First-principles data

Crystal  System  Functional  Result
aqueous [WO2(C9H6NO)(OH)(H2O)]  distorted octahedral, singlet, ligand bound by 1 phenolic O and 1 ring N; ligand, in any protonation state: 8-hydroxyquinolinate  ωB97M-V/SMD//B3LYP-D4 with no outer waters  Wiberg bond order from W to the ligand's phenolic O 0.61; ligand ring N–W Wiberg bond order 0.29; smallest W–O(oxo) WBI 1.61; highest W–oxo Wiberg bond order 1.68; W-OH bond order (Wiberg) 0.80; WBI for the W–O_water bond 0.19
[WO(C6H4O2)(OH)2(H2O)] in aqueous solution  distorted octahedral, singlet, ligand bound by 2 phenolic O; ligand, in any protonation state: catecholate  ωB97M-V/SMD//B3LYP-D4 with no outer waters  Wiberg bond order from W to the ligand's phenolic O 0.67; WBI for the terminal W–oxo bond 1.78; W-OH bond order (Wiberg) 0.90; WBI for the W–O_water bond 0.18
aqueous [WO2(C6H5O)(OH)(H2O)2]  distorted octahedral, singlet, ligand bound by 1 phenolic O; ligand, in any protonation state: phenolate  ωB97M-V/SMD//B3LYP-D4 with no outer waters  Wiberg bond order from W to the ligand's phenolic O 0.69; smallest W–O(oxo) WBI 1.63; highest W–oxo Wiberg bond order 1.67; W-OH bond order (Wiberg) 0.77; lowest W–OH2 Wiberg bond index 0.20; max. WBI(W–OH2) 0.21